With mBEEF, we obtain for the (100) surface of tetragonal ZrNi2Si2 [I4/mmm, #139] (11.2 Å film) (remark: doubtful: it includes the strain energy of another functional's geometry) a surface energy of 2.36 J/m2.

With DFT-PBEsol, we obtain for the (11-20) surface of hexagonal GdCd2 [P6/mmm, #191] (7.4 Å film) a surface energy of 1.13 J/m2.

Calculations on substitutional Ti on the In site (site 2 of 2) in rhombohedral In3Te4 [R-3m, #166] (1 in 12) with HSE06+D3(BJ) yield a density of states within about 0.4 eV of the Fermi level of 0.238 states/eV per atom.

Calculations on the (10-10) surface of hexagonal Zr6CuTe2 [P-62m, #189] (6.6 Å film) with DFT-PBEsol yield a density of states within about 0.2 eV of the Fermi level of 1.558 states/eV per atom.

With TM, we obtain for the (100) surface of tetragonal ScMnPt2 [I4/mmm, #139] (8.2 Å film) a work function of 4.16 eV.

With DFT-HSE06, we obtain for the (111) surface of cubic Na2PdH6 [Fm-3m, #225] (8.3 Å film) an electron affinity of 2.07 eV.

With MACE-MPA-0 (machine-learned potential), we obtain for the (110) surface of tetragonal MgLa2Zn [P4/mmm, #123] (5.3 Å film) a surface energy of 0.72 J/m2.

Calculations on a neutral vacancy on the S sublattice in hexagonal Sc2SeS [P6_3/mmc, #194] (32-atom cell) with SOGGA (remark: doubtful: the average over energy may be far from the value at the Fermi level itself, and can even change the other way) yield a density of states within about 0.4 eV of the Fermi level of 0.493 states/eV per atom.

Calculations on a neutral O vacancy in Ca7In3O2 [Cmmm] (24-atom cell) with DFT-r2SCAN (remark: doubtful: the average over energy may be far from the value at the Fermi level itself, and can even change the other way) yield a density of states within about 0.4 eV of the Fermi level of 0.383 states/eV per atom.

Calculations on substitutional Sb on the Si site (3-fold site) in monoclinic GeSi2C3 [Cm, #8] (1 in 12) with DFT-HSE06 (remark: doubtful: it includes the strain energy of another functional's geometry) yield a substitution energy of 3.77 eV.

With DFT-r2SCAN, we obtain for Rh3Ga2S2 [R-3m] a bulk modulus of 124 GPa.

Calculations on tetragonal Np2Ni2In [P4/mbm, #127] with DFT-HSE06 (remark: not the ground state) yield a theoretical band gap of 0.00 eV.

Calculations on a free-standing 2D crystal of 4Hb-TaS2 (3 layers) with HSE06+D3(BJ) yield a theoretical band gap of 0.00 eV.

Calculations on a neutral Ga interstitial in Ti3GaC [Pm-3m] (40-atom cell) with DFT-r2SCAN yield a largest shift of a host atom of 0.362 Å.

With MACE-MPA-0 (machine-learned potential), we obtain for substitutional Pb on the In site in orthorhombic In2GaAl4P7 [Imm2, #44] (1 in 4) a substitution energy of 1.39 eV.

Calculations on a neutral vacancy on the Al sublattice in monoclinic InGaAlP3 [Cc, #9] (36-atom cell, from the pure elements) with DFT-PBEsol (remark: doubtful) yield a formation energy of 4.69 eV.

With DFT-HSE06, we obtain for monoclinic TiSnPt2Se8 [C2/m, #12] a density of states within about 0.4 eV of the Fermi level of 0.146 states/eV per atom.

With DFT-HSE06, we obtain for substitutional Te on the S site in triclinic RbSnSe2S [P-1, #2] (25% Te) a theoretical widest gap near the Fermi level of 2.009 eV and a theoretical gap between filled and empty levels of 2.009 eV.

With DFT-HSE06, we obtain for a film with its surfaces parallel to the (0001) planes of Li (about 15 Å thick, with Ag for the outermost Li) a work function of 3.82 eV.

With DFT-r2SCAN, we obtain for substitutional Pb on the Sn site (site 3 of 3) in orthorhombic Ca2Ag3AlSn4 [C222, #21] (1 in 12) a lattice constant a of 6.256 Å, a lattice constant b of 6.290 Å, a lattice constant c of 12.36 Å, a mean distance from the doped site to its 5 nearest neighbours of 2.838 Å and a change in volume per atom of 0.576 %.

With AM05, we obtain for C15 TiCr2 a density of states within about 0.4 eV of the Fermi level of 0.646 states/eV per atom.

With DFT-PBEsol, we obtain for the (10-10) surface of rhombohedral LaRu2NiGa4 [R-3m, #166] (6.0 Å film) a surface energy of 1.78 J/m2.

With vdW-DF-C09, we obtain for trigonal RbLiCrO4 [P31c, #159] a theoretical widest gap near the Fermi level of 3.043 eV and a theoretical gap between filled and empty levels of 3.043 eV.

Calculations on monoclinic Fr3YLu2S6 [C2/m, #12] with PET-MAD-S 1.6+D3(BJ) (machine-learned potential) yield a bulk modulus of 45 GPa.